Relaxed structures from a DFT study of P on C's site at the C core of the basal 30° Shockley partial in SiC (P63mc)

They can include metastable forms and reference structures, such as a clean host or a free molecule. Learned potentials proposed many of the starting structures, and made any amorphous part.

The defect in the dipole's cell (C447PSi448, charge +1), relaxed in r2SCAN:
896
Lattice="19.1785 -20.1684 -0.681 18.2296 20.1684 0.7312 0 0 12.3107" pbc="T T T"
Si 20.823 -2.199 0.133
C 15.429 -0.336 0.065
C 17.266 -17.957 0.193
Si 20.826 -17.33 0.196
C 20.899 -5.353 0.242
Si 19.11 -4.73 0.229
C 19.056 -2.834 0.159
C 24.433 -2.8 0.184
Si 15.505 -2.226 0.182
Si 26.21 -2.137 0.196
Si 11.802 0.264 0.218
C 15.55 -15.435 0.286
C 20.883 -15.44 0.25
Si 19.109 -14.808 0.26
C 19.139 -12.913 0.291
C 24.497 -12.92 0.315
Si 15.584 -12.29 0.324
Si 20.923 -12.287 0.292
C 15.593 -10.405 0.322
C 20.932 -10.397 0.303
Si 17.37 -9.774 0.301
Si 22.713 -9.76 0.325
C 17.364 -7.88 0.282
C 22.707 -7.86 0.318
Si 15.586 -7.266 0.298
Si 20.92 -7.244 0.284
C 15.568 -5.378 0.267
Si 13.792 -4.765 0.307
Si 24.475 -4.695 0.278
C 13.752 -2.87 0.254
C 13.805 -12.905 0.364
C 10.256 -10.393 0.427
C 26.287 -10.401 0.386
Si 12.037 -9.781 0.374
C 12.034 -7.897 0.355
Si 10.251 -7.301 0.411
Si 26.285 -7.21 0.393
C 10.245 -5.429 0.419
C 26.281 -5.299 0.359
Si 28.07 -9.765 0.452
C 28.066 -7.854 0.478
Si 8.473 -4.8 0.508
Si 29.894 -4.698 0.544
Si 10.227 -2.325 0.526
C 31.672 -5.349 0.597
C 8.472 -2.92 0.568
C 29.939 -2.801 0.604
Si 4.986 -2.224 0.647
C 3.212 -2.845 0.662
Si 31.752 -2.191 0.69
C 5.06 -0.327 0.727
C 31.879 -0.297 0.837
Si 3.309 0.315 0.763
Si 8.586 0.269 0.78
Si 35.415 0.322 0.84
Si 30.141 0.344 0.91
C 3.418 2.204 0.875
C 8.807 2.142 1.015
C 30.201 2.242 1.025
Si 7.026 2.81 0.952
Si 33.736 2.845 0.962
C 7.078 4.699 1
Si 5.293 5.349 0.968
Si 7.108 7.866 1.043
C 10.217 -0.507 1.065
Si 28.48 2.971 1.142
Si 10.701 5.306 1.124
Si 32.016 5.373 1.07
C 10.691 7.216 1.125
C 28.49 4.827 1.163
Si 26.71 5.418 1.24
C 26.708 7.296 1.232
Si 12.474 7.86 1.208
Si 28.487 7.901 1.173
C 12.464 9.757 1.218
Si 24.924 10.393 1.228
C 24.925 12.275 1.225
Si 12.472 12.925 1.249
C 25 2.252 1.315
C 12.505 4.693 1.254
C 23.183 4.753 1.322
Si 16.082 5.353 1.329
Si 21.407 5.373 1.342
C 16.053 7.248 1.285
C 21.384 7.264 1.309
Si 17.83 7.878 1.305
Si 23.154 7.895 1.284
C 17.818 9.766 1.293
C 23.148 9.775 1.266
Si 14.249 10.393 1.263
Si 19.596 10.399 1.293
C 14.252 12.292 1.283
C 19.602 12.292 1.3
Si 17.825 12.915 1.309
Si 23.154 12.904 1.269
C 17.85 14.805 1.341
C 23.169 14.79 1.298
Si 16.078 15.439 1.34
Si 21.403 15.429 1.336
Si 25.077 0.352 1.436
C 14.361 2.192 1.415
C 19.709 2.216 1.428
Si 12.542 2.803 1.35
Si 17.924 2.838 1.427
Si 23.227 2.865 1.371
C 17.868 4.727 1.359
C 16.128 17.334 1.401
Si 17.916 17.964 1.419
C 23.348 -0.298 1.525
Si 19.811 0.321 1.536
C 17.996 19.859 1.499
C 18.056 -0.321 1.577
Si 14.547 0.299 1.585
C 19.928 -17.959 1.722
Si 18.162 -17.328 1.74
C 16.392 -2.845 1.731
C 21.734 -2.823 1.693
Si 18.154 -2.21 1.685
Si 23.505 -2.181 1.688
C 12.853 -0.367 1.667
C 18.213 -15.439 1.794
Si 16.443 -14.805 1.824
Si 21.784 -14.809 1.8
C 21.815 -12.912 1.83
Si 18.25 -12.29 1.835
C 18.259 -10.402 1.84
Si 20.038 -9.767 1.839
C 14.707 -7.896 1.845
C 20.031 -7.871 1.824
Si 18.249 -7.254 1.816
C 18.226 -5.365 1.779
C 23.583 -5.334 1.819
Si 16.444 -4.741 1.792
Si 21.786 -4.718 1.774
C 27.207 -2.721 1.816
Si 12.879 -2.264 1.8
C 16.469 -12.912 1.855
Si 12.923 -12.278 1.914
Si 23.603 -12.291 1.853
C 12.929 -10.399 1.906
C 23.609 -10.395 1.87
Si 14.708 -9.781 1.866
Si 25.393 -9.757 1.915
C 25.388 -7.847 1.921
Si 12.932 -7.292 1.882
Si 23.598 -7.229 1.861
C 12.93 -5.422 1.864
Si 11.156 -4.845 1.941
Si 27.191 -4.653 1.904
C 11.169 -3.013 1.941
Si 9.364 -9.778 1.975
C 9.362 -7.897 1.963
Si 7.585 -7.284 2.024
Si 28.965 -7.222 2.035
C 7.587 -5.408 2.049
C 28.975 -5.317 2.051
Si 5.823 -4.759 2.107
Si 7.595 -2.254 2.124
Si 29.051 -2.159 2.144
Si 32.579 -4.721 2.16
C 5.839 -2.87 2.166
C 32.63 -2.825 2.228
Si 2.345 -2.209 2.217
C 7.607 -0.358 2.223
Si 34.427 -2.201 2.267
C 2.425 -0.313 2.295
Si 0.664 0.319 2.317
Si 5.918 0.305 2.296
Si 27.636 0.55 2.348
C 34.516 -0.306 2.366
Si 32.758 0.329 2.402
Si 4.324 2.835 2.436
C 29.274 -0.293 2.455
C 6.095 2.189 2.452
C 32.843 2.219 2.496
C 4.385 4.722 2.49
Si 9.8 2.745 2.616
Si 31.09 2.86 2.566
C 9.797 4.655 2.628
C 31.124 4.75 2.615
Si 8 5.315 2.562
C 8.007 7.224 2.587
C 27.62 2.369 2.705
Si 29.369 5.416 2.694
C 29.376 7.294 2.703
Si 9.792 7.854 2.655
C 9.787 9.757 2.681
Si 11.569 10.396 2.747
C 10.245 -0.516 2.824
Si 25.853 2.917 2.825
C 25.828 4.79 2.798
Si 13.398 5.332 2.804
Si 24.055 5.396 2.845
C 13.375 7.232 2.763
C 24.043 7.281 2.821
Si 15.156 7.869 2.812
Si 20.495 7.885 2.846
Si 25.818 7.9 2.777
C 15.143 9.761 2.807
C 20.485 9.771 2.83
C 25.815 9.776 2.759
Si 16.925 10.396 2.829
Si 22.261 10.401 2.81
C 11.569 12.302 2.773
C 16.93 12.292 2.843
C 22.266 12.29 2.812
Si 15.151 12.917 2.831
Si 20.492 12.914 2.84
C 11.64 2.156 2.878
C 22.36 2.23 2.929
C 15.193 4.715 2.87
C 20.53 4.736 2.893
Si 18.75 5.363 2.889
C 18.722 7.256 2.85
C 15.176 14.808 2.863
C 20.514 14.802 2.871
Si 18.745 15.436 2.889
C 18.793 17.331 2.947
C 26.056 -0.247 2.99
Si 22.453 0.335 3.044
C 17.041 2.207 2.978
Si 15.244 2.827 2.951
Si 20.583 2.849 2.951
C 20.708 -0.312 3.089
Si 11.874 0.267 3.115
Si 17.16 0.312 3.105
C 19.056 -2.835 3.235
Si 20.821 -2.199 3.211
C 15.408 -0.331 3.157
C 17.266 -17.956 3.269
Si 20.827 -17.33 3.275
C 20.884 -15.441 3.328
Si 19.109 -14.808 3.338
C 15.566 -5.378 3.347
C 20.899 -5.354 3.32
Si 19.11 -4.73 3.306
C 13.749 -2.865 3.347
C 24.45 -2.787 3.261
Si 15.501 -2.221 3.266
Si 26.238 -2.117 3.28
C 15.551 -15.434 3.363
C 13.806 -12.905 3.441
C 19.139 -12.913 3.369
C 24.5 -12.925 3.393
Si 15.584 -12.29 3.402
Si 20.923 -12.288 3.37
C 15.593 -10.405 3.402
C 20.931 -10.398 3.381
Si 17.37 -9.773 3.379
Si 22.713 -9.762 3.402
C 12.033 -7.895 3.432
C 17.363 -7.88 3.361
C 22.706 -7.862 3.395
Si 15.585 -7.265 3.375
Si 20.92 -7.244 3.362
C 26.283 -5.299 3.435
Si 13.788 -4.761 3.385
Si 24.481 -4.689 3.355
Si 10.249 -2.323 3.409
C 10.256 -10.393 3.504
C 26.287 -10.402 3.463
Si 12.037 -9.779 3.452
Si 28.07 -9.765 3.529
Si 10.252 -7.295 3.493
Si 26.285 -7.21 3.469
C 10.247 -5.42 3.495
C 28.067 -7.854 3.555
Si 8.477 -4.79 3.573
Si 29.893 -4.699 3.626
C 8.485 -2.908 3.614
C 31.671 -5.35 3.676
C 3.213 -2.846 3.744
C 29.935 -2.803 3.694
Si 4.987 -2.223 3.728
Si 8.659 0.249 3.668
Si 31.746 -2.187 3.775
C 5.057 -0.328 3.824
C 31.858 -0.293 3.934
Si 3.309 0.314 3.854
Si 35.417 0.322 3.915
Si 30.101 0.352 4.006
C 3.418 2.204 3.954
Si 7.045 2.791 4.019
Si 33.736 2.846 4.039
Si 5.299 5.341 4.044
C 8.847 2.114 4.072
C 30.204 2.24 4.11
C 7.089 4.686 4.076
Si 32.017 5.373 4.147
Si 7.11 7.864 4.12
Si 28.474 2.927 4.229
C 28.486 4.802 4.245
Si 10.7 5.303 4.202
C 10.69 7.214 4.204
Si 28.487 7.902 4.25
C 12.501 4.689 4.336
Si 26.712 5.413 4.319
C 26.709 7.293 4.309
Si 12.473 7.858 4.284
C 12.464 9.756 4.294
C 23.148 9.775 4.343
Si 14.249 10.393 4.34
Si 24.925 10.395 4.305
C 24.926 12.278 4.301
Si 12.471 12.925 4.327
Si 23.155 12.905 4.347
C 25 2.261 4.389
Si 12.535 2.796 4.426
Si 23.227 2.865 4.446
C 17.869 4.727 4.435
C 23.183 4.753 4.399
Si 16.083 5.354 4.405
Si 21.406 5.373 4.419
C 16.054 7.248 4.362
C 21.384 7.265 4.387
Si 17.83 7.878 4.382
Si 23.154 7.895 4.361
C 17.818 9.766 4.37
Si 19.596 10.399 4.37
C 14.252 12.292 4.36
C 19.601 12.292 4.378
Si 17.825 12.915 4.386
C 17.85 14.805 4.418
C 23.17 14.79 4.378
Si 16.078 15.438 4.417
Si 21.404 15.429 4.415
Si 25.116 0.369 4.497
C 14.348 2.191 4.497
C 19.711 2.216 4.505
Si 17.926 2.839 4.502
C 16.129 17.333 4.477
Si 17.916 17.964 4.495
C 18.07 -0.322 4.648
C 23.365 -0.289 4.586
Si 19.816 0.321 4.611
C 17.997 19.859 4.573
Si 14.473 0.3 4.665
C 19.925 -17.959 4.799
Si 18.16 -17.328 4.818
C 16.4 -2.849 4.805
C 21.736 -2.82 4.769
Si 18.158 -2.211 4.761
Si 23.509 -2.174 4.761
C 12.684 -0.353 4.751
C 18.212 -15.439 4.872
Si 16.443 -14.806 4.902
Si 21.787 -14.812 4.876
C 16.47 -12.913 4.932
C 21.817 -12.915 4.907
Si 18.25 -12.29 4.912
Si 23.604 -12.291 4.929
C 18.26 -10.402 4.917
C 23.609 -10.395 4.947
Si 14.704 -9.775 4.944
Si 20.038 -9.768 4.916
C 14.696 -7.883 4.923
C 20.031 -7.872 4.902
Si 18.25 -7.254 4.893
Si 23.598 -7.229 4.937
C 12.899 -5.385 4.941
C 18.229 -5.366 4.857
C 23.584 -5.334 4.893
Si 16.447 -4.743 4.867
Si 21.787 -4.716 4.851
C 27.198 -2.731 4.897
Si 12.839 -2.24 4.875
Si 12.924 -12.278 4.99
C 12.928 -10.399 4.983
Si 25.393 -9.757 4.992
C 9.36 -7.904 5.037
C 25.388 -7.846 4.998
Si 12.916 -7.274 4.958
Si 11.12 -4.775 5.011
Si 27.189 -4.657 4.982
C 11.078 -2.85 5.011
Si 9.363 -9.781 5.051
Si 7.586 -7.282 5.099
Si 28.965 -7.224 5.112
C 7.594 -5.403 5.122
C 28.973 -5.321 5.13
Si 5.832 -4.755 5.182
Si 32.581 -4.723 5.237
C 5.868 -2.859 5.241
Si 7.65 -2.263 5.19
Si 29.022 -2.147 5.223
C 32.635 -2.828 5.304
Si 2.339 -2.209 5.294
Si 34.431 -2.201 5.344
C 7.789 -0.368 5.257
Si 5.998 0.29 5.346
C 2.41 -0.314 5.372
C 34.525 -0.306 5.441
Si 0.656 0.319 5.395
C 29.161 -0.263 5.516
Si 32.771 0.331 5.471
C 6.119 2.175 5.525
Si 4.335 2.824 5.509
C 32.847 2.221 5.573
Si 31.095 2.863 5.64
C 4.391 4.715 5.567
Si 7.999 5.314 5.638
Si 9.785 2.735 5.697
C 9.793 4.648 5.706
C 31.126 4.751 5.691
C 8.007 7.223 5.664
Si 9.792 7.854 5.732
C 27.591 2.372 5.778
Si 29.371 5.419 5.763
C 13.377 7.237 5.838
C 29.377 7.296 5.778
C 9.786 9.757 5.758
C 25.814 9.774 5.835
Si 11.569 10.395 5.824
Si 25.838 2.928 5.899
C 15.195 4.717 5.944
C 25.822 4.797 5.877
Si 13.402 5.34 5.875
Si 24.052 5.399 5.922
C 18.722 7.256 5.928
C 24.041 7.283 5.898
Si 15.157 7.871 5.889
Si 20.494 7.884 5.924
Si 25.817 7.9 5.853
C 15.144 9.761 5.885
C 20.485 9.77 5.908
Si 16.926 10.396 5.907
Si 22.261 10.4 5.887
C 11.569 12.301 5.851
C 16.931 12.292 5.921
C 22.265 12.289 5.889
Si 15.152 12.916 5.909
Si 20.492 12.913 5.917
C 15.177 14.807 5.94
C 20.513 14.801 5.948
C 25.949 -0.285 6.046
C 11.619 2.147 5.973
C 22.363 2.23 6.007
Si 15.252 2.83 6.022
Si 20.583 2.848 6.029
C 20.53 4.736 5.971
Si 18.749 5.362 5.967
Si 18.744 15.435 5.966
C 18.789 17.33 6.024
Si 22.463 0.335 6.115
Si 27.59 0.554 6.141
C 17.046 2.207 6.05
C 15.426 -0.336 6.193
C 20.712 -0.311 6.167
Si 17.169 0.312 6.159
C 17.266 -17.957 6.348
Si 20.828 -17.331 6.35
C 19.056 -2.834 6.314
C 24.434 -2.8 6.34
Si 15.504 -2.225 6.329
Si 20.823 -2.199 6.288
Si 11.831 0.276 6.32
C 15.55 -15.435 6.441
C 20.884 -15.441 6.405
Si 19.109 -14.808 6.415
C 19.139 -12.913 6.446
Si 20.923 -12.288 6.447
C 17.364 -7.88 6.437
Si 20.92 -7.244 6.439
C 15.567 -5.378 6.421
C 20.899 -5.353 6.397
Si 19.109 -4.729 6.384
Si 24.475 -4.696 6.433
C 13.748 -2.868 6.404
Si 26.21 -2.137 6.352
C 13.805 -12.904 6.519
C 24.498 -12.921 6.471
Si 15.584 -12.29 6.478
C 15.593 -10.405 6.477
C 20.932 -10.397 6.458
C 26.287 -10.402 6.54
Si 12.037 -9.78 6.528
Si 17.37 -9.774 6.456
Si 22.713 -9.76 6.479
C 12.033 -7.896 6.509
C 22.707 -7.86 6.473
Si 15.586 -7.265 6.452
Si 26.285 -7.21 6.548
C 26.281 -5.299 6.514
Si 13.79 -4.765 6.456
C 10.257 -10.393 6.582
Si 28.07 -9.765 6.607
C 28.066 -7.854 6.633
Si 10.251 -7.299 6.559
C 10.245 -5.424 6.561
Si 10.231 -2.352 6.63
Si 8.472 -4.801 6.66
Si 29.894 -4.698 6.699
C 8.472 -2.918 6.721
C 31.672 -5.35 6.752
C 3.214 -2.845 6.816
C 29.939 -2.801 6.759
Si 4.989 -2.224 6.796
Si 31.751 -2.191 6.845
C 5.068 -0.327 6.866
Si 3.313 0.314 6.911
Si 8.559 0.275 6.865
C 10.221 -0.503 7.043
C 31.878 -0.297 6.992
Si 35.415 0.321 6.995
C 3.421 2.203 7.027
Si 30.141 0.344 7.065
Si 7.027 2.809 7.102
Si 33.736 2.845 7.117
Si 5.294 5.348 7.122
C 8.812 2.135 7.163
C 30.201 2.242 7.181
C 7.081 4.697 7.155
Si 32.016 5.373 7.225
Si 7.109 7.865 7.197
Si 28.48 2.971 7.297
C 28.49 4.827 7.318
Si 10.702 5.304 7.276
C 10.691 7.215 7.28
Si 28.487 7.901 7.328
C 12.509 4.703 7.406
Si 26.71 5.419 7.396
C 16.053 7.247 7.44
C 26.708 7.296 7.387
Si 12.474 7.858 7.362
Si 23.154 7.895 7.44
C 12.465 9.756 7.372
C 17.817 9.766 7.448
C 23.148 9.775 7.421
Si 14.249 10.393 7.418
Si 19.596 10.399 7.448
Si 24.925 10.394 7.381
C 14.252 12.292 7.438
C 24.926 12.277 7.375
Si 12.472 12.925 7.404
Si 23.155 12.905 7.422
C 25 2.252 7.47
Si 12.559 2.823 7.494
Si 23.226 2.865 7.526
C 17.867 4.726 7.514
C 23.183 4.753 7.477
Si 16.081 5.353 7.483
Si 21.406 5.373 7.498
C 21.384 7.265 7.465
Si 17.829 7.878 7.46
C 19.602 12.292 7.456
Si 17.825 12.915 7.464
C 17.85 14.805 7.496
C 23.17 14.79 7.451
Si 16.078 15.439 7.495
Si 21.404 15.429 7.49
Si 25.077 0.352 7.592
C 14.371 2.195 7.568
C 19.709 2.215 7.583
Si 17.923 2.838 7.581
C 16.129 17.334 7.557
Si 17.916 17.964 7.574
C 18.052 -0.32 7.728
C 23.347 -0.298 7.681
Si 14.58 0.302 7.718
Si 19.809 0.321 7.689
C 17.996 19.859 7.655
C 21.734 -2.823 7.849
Si 18.152 -2.209 7.839
Si 23.505 -2.181 7.844
C 12.885 -0.36 7.791
C 19.929 -17.959 7.876
Si 18.162 -17.329 7.895
C 18.213 -15.439 7.949
C 18.225 -5.364 7.934
Si 16.442 -4.74 7.946
Si 21.785 -4.718 7.93
C 16.388 -2.843 7.884
Si 16.444 -14.806 7.979
Si 21.782 -14.808 7.954
C 16.47 -12.912 8.01
C 21.815 -12.912 7.985
Si 18.25 -12.29 7.99
Si 23.602 -12.288 8.007
C 18.259 -10.401 7.995
C 23.609 -10.393 8.025
Si 14.709 -9.782 8.021
Si 20.038 -9.767 7.993
C 14.708 -7.897 8.001
C 20.031 -7.871 7.979
Si 12.934 -7.297 8.036
Si 18.248 -7.254 7.971
Si 23.598 -7.229 8.016
C 12.934 -5.427 8.018
C 23.583 -5.334 7.974
C 27.207 -2.721 7.971
Si 12.888 -2.268 7.952
Si 12.923 -12.278 8.069
C 12.929 -10.399 8.061
Si 9.365 -9.777 8.13
Si 25.392 -9.757 8.07
C 9.364 -7.894 8.117
C 25.388 -7.847 8.076
Si 11.162 -4.866 8.079
Si 27.191 -4.653 8.059
C 11.171 -3.027 8.075
Si 7.583 -7.291 8.176
Si 28.965 -7.222 8.19
C 7.583 -5.416 8.198
C 28.975 -5.317 8.207
Si 5.82 -4.763 8.26
Si 32.579 -4.721 8.316
C 5.838 -2.872 8.321
Si 7.593 -2.266 8.278
Si 29.051 -2.159 8.299
C 32.63 -2.825 8.383
Si 2.347 -2.209 8.371
Si 34.427 -2.201 8.422
C 7.606 -0.355 8.363
C 2.43 -0.313 8.448
Si 5.903 0.306 8.438
C 34.516 -0.306 8.522
Si 0.667 0.319 8.471
Si 27.636 0.55 8.503
C 29.274 -0.293 8.61
Si 32.758 0.329 8.558
C 6.093 2.192 8.606
Si 4.32 2.837 8.589
C 4.383 4.724 8.645
C 32.843 2.219 8.651
Si 31.09 2.861 8.722
Si 7.998 5.32 8.716
C 8.008 7.226 8.742
Si 9.793 2.75 8.773
C 9.798 4.655 8.784
C 31.124 4.75 8.77
Si 29.369 5.417 8.849
Si 9.793 7.855 8.81
C 9.787 9.758 8.836
P 10.239 -0.479 8.913
C 27.62 2.369 8.86
C 13.376 7.235 8.918
C 29.376 7.294 8.858
Si 25.818 7.901 8.932
C 25.815 9.777 8.913
Si 11.569 10.396 8.902
C 11.569 12.302 8.928
C 11.674 2.201 9.041
Si 25.853 2.917 8.98
C 15.193 4.716 9.027
C 20.529 4.736 9.048
C 25.828 4.791 8.953
Si 13.4 5.338 8.96
Si 18.749 5.363 9.045
Si 24.055 5.396 9
C 18.722 7.256 9.005
C 24.043 7.282 8.976
Si 15.156 7.87 8.967
Si 20.494 7.884 9.001
C 15.144 9.761 8.963
C 20.485 9.771 8.985
Si 16.925 10.396 8.985
Si 22.261 10.401 8.965
C 16.931 12.292 8.998
C 22.267 12.291 8.966
Si 15.151 12.917 8.987
Si 20.493 12.914 8.995
C 15.176 14.808 9.018
C 20.515 14.802 9.026
Si 18.746 15.436 9.044
C 26.056 -0.247 9.145
C 17.043 2.207 9.134
C 22.359 2.23 9.084
Si 15.249 2.83 9.107
Si 20.582 2.848 9.106
C 18.794 17.331 9.101
C 20.705 -0.312 9.244
Si 22.452 0.335 9.199
C 15.41 -0.329 9.316
Si 17.164 0.313 9.261
Si 12.12 0.374 9.308
C 17.266 -17.956 9.424
Si 20.825 -17.33 9.43
C 19.054 -2.834 9.39
C 24.45 -2.787 9.416
Si 15.504 -2.221 9.423
Si 20.82 -2.199 9.366
Si 26.238 -2.117 9.436
C 15.551 -15.434 9.518
C 20.883 -15.44 9.483
Si 19.108 -14.808 9.494
C 19.139 -12.913 9.524
C 24.496 -12.917 9.548
Si 20.922 -12.287 9.525
C 20.931 -10.397 9.536
Si 17.37 -9.773 9.535
C 17.364 -7.88 9.517
Si 15.586 -7.265 9.53
Si 20.919 -7.244 9.517
C 15.566 -5.377 9.502
C 20.898 -5.353 9.475
Si 13.788 -4.765 9.542
Si 19.109 -4.73 9.461
Si 24.48 -4.689 9.51
C 13.747 -2.865 9.503
C 13.806 -12.905 9.597
Si 15.585 -12.29 9.558
C 15.593 -10.406 9.557
C 26.287 -10.4 9.618
Si 12.037 -9.78 9.608
Si 22.713 -9.76 9.557
C 12.034 -7.896 9.588
C 22.706 -7.861 9.551
Si 10.253 -7.297 9.649
Si 26.285 -7.209 9.624
C 26.283 -5.299 9.59
Si 10.24 -2.542 9.619
C 10.256 -10.392 9.659
Si 28.07 -9.764 9.685
C 28.067 -7.854 9.71
C 10.249 -5.414 9.654
Si 8.455 -4.825 9.734
C 31.671 -5.35 9.831
Si 29.893 -4.699 9.782
C 8.453 -2.947 9.78
C 29.935 -2.803 9.849
C 3.213 -2.845 9.899
Si 4.987 -2.224 9.885
Si 31.746 -2.187 9.93
Si 8.47 0.358 9.915
C 5.064 -0.327 9.982
Si 3.31 0.315 10.01
C 31.858 -0.293 10.089
Si 35.418 0.322 10.07
C 3.417 2.205 10.108
Si 30.101 0.352 10.161
C 8.808 2.172 10.242
Si 7.013 2.831 10.181
Si 33.736 2.846 10.194
C 7.075 4.709 10.232
Si 5.289 5.354 10.199
C 30.204 2.24 10.265
Si 32.017 5.373 10.302
Si 7.108 7.867 10.275
Si 28.474 2.927 10.384
C 28.486 4.803 10.4
Si 10.699 5.308 10.361
C 10.69 7.217 10.359
Si 12.474 7.86 10.441
Si 28.487 7.903 10.405
C 24.999 2.261 10.544
C 12.503 4.705 10.5
Si 26.712 5.413 10.474
C 16.053 7.249 10.518
C 21.384 7.265 10.542
C 26.709 7.294 10.464
Si 17.83 7.878 10.538
Si 23.153 7.895 10.517
C 12.464 9.757 10.45
C 17.818 9.766 10.526
C 23.148 9.775 10.498
Si 14.249 10.393 10.495
Si 19.596 10.399 10.526
Si 24.924 10.394 10.46
C 14.252 12.292 10.516
C 19.602 12.292 10.533
C 24.926 12.276 10.456
Si 12.471 12.925 10.482
Si 17.826 12.915 10.542
Si 23.155 12.904 10.503
C 23.17 14.789 10.534
Si 12.543 2.824 10.607
Si 23.227 2.866 10.601
C 17.868 4.728 10.592
C 23.183 4.753 10.554
Si 16.082 5.355 10.562
Si 21.406 5.373 10.575
C 17.85 14.805 10.573
Si 16.078 15.439 10.572
Si 21.403 15.429 10.57
C 16.13 17.334 10.633
Si 17.917 17.964 10.65
C 23.365 -0.289 10.741
Si 25.115 0.369 10.652
C 14.351 2.193 10.657
C 19.711 2.216 10.661
Si 17.926 2.84 10.66
C 17.999 19.859 10.727
C 18.067 -0.321 10.808
Si 19.815 0.321 10.768
C 21.736 -2.82 10.924
Si 18.158 -2.211 10.918
Si 23.508 -2.174 10.916
Si 14.507 0.301 10.854
C 19.925 -17.958 10.955
Si 18.16 -17.328 10.973
C 18.212 -15.439 11.027
Si 21.784 -14.81 11.032
Si 18.25 -7.254 11.049
C 18.228 -5.365 11.012
C 23.584 -5.334 11.049
Si 16.447 -4.742 11.024
Si 21.786 -4.716 11.006
C 16.399 -2.847 10.963
Si 12.849 -2.244 11.039
C 12.722 -0.352 10.952
Si 16.443 -14.806 11.058
C 16.47 -12.913 11.088
C 21.815 -12.913 11.062
Si 12.924 -12.278 11.146
Si 18.25 -12.29 11.068
Si 23.602 -12.287 11.086
C 12.928 -10.399 11.139
C 18.26 -10.402 11.073
C 23.609 -10.393 11.103
Si 14.705 -9.777 11.099
Si 20.038 -9.767 11.072
Si 25.393 -9.756 11.148
C 14.699 -7.886 11.079
C 20.031 -7.872 11.057
Si 12.92 -7.28 11.116
Si 23.598 -7.229 11.092
C 12.905 -5.392 11.1
Si 27.189 -4.657 11.137
C 27.198 -2.731 11.052
Si 9.363 -9.781 11.207
C 9.361 -7.903 11.195
C 25.388 -7.846 11.153
Si 11.129 -4.8 11.194
C 11.092 -2.873 11.211
Si 7.584 -7.291 11.259
Si 28.965 -7.223 11.268
C 7.588 -5.416 11.286
C 28.973 -5.321 11.285
Si 5.828 -4.758 11.341
Si 32.581 -4.722 11.392
C 5.864 -2.86 11.4
Si 7.643 -2.269 11.361
Si 29.022 -2.147 11.378
C 32.635 -2.828 11.459
Si 2.339 -2.209 11.45
Si 34.431 -2.201 11.499
C 7.767 -0.366 11.468
C 2.412 -0.313 11.528
Si 5.975 0.297 11.531
C 34.526 -0.306 11.596
Si 0.657 0.32 11.55
Si 32.772 0.331 11.626
C 29.161 -0.263 11.671
C 6.108 2.184 11.684
C 32.847 2.221 11.729
Si 4.326 2.829 11.668
C 4.387 4.719 11.723
Si 31.095 2.863 11.796
C 31.126 4.751 11.847
Si 7.995 5.322 11.798
C 8.006 7.228 11.82
C 27.591 2.372 11.933
Si 9.775 2.748 11.869
C 9.79 4.656 11.864
Si 29.371 5.419 11.919
C 29.377 7.296 11.933
Si 9.792 7.856 11.889
C 9.787 9.759 11.914
C 25.822 4.797 12.032
Si 13.402 5.344 12.04
C 13.377 7.239 11.997
Si 15.157 7.872 12.045
Si 25.817 7.9 12.009
C 15.144 9.762 12.041
C 25.814 9.775 11.991
Si 11.569 10.396 11.98
Si 22.261 10.4 12.043
C 11.569 12.302 12.006
C 22.266 12.289 12.045
C 11.606 2.143 12.126
Si 25.838 2.928 12.054
C 15.194 4.718 12.102
C 20.53 4.736 12.126
Si 18.75 5.363 12.123
Si 24.052 5.399 12.077
C 18.722 7.256 12.083
C 24.041 7.283 12.054
Si 20.495 7.884 12.079
C 20.485 9.77 12.063
Si 16.926 10.396 12.062
C 16.931 12.292 12.076
Si 15.152 12.916 12.064
Si 20.492 12.913 12.073
C 15.178 14.808 12.095
C 20.513 14.801 12.104
Si 18.744 15.436 12.121
C 25.949 -0.285 12.201
C 17.045 2.207 12.209
C 22.363 2.23 12.162
Si 15.251 2.831 12.188
Si 20.584 2.848 12.185
C 18.79 17.33 12.18
C 20.713 -0.311 12.322
Si 17.171 0.312 12.327
Si 22.463 0.336 12.27
Si 27.59 0.554 12.296
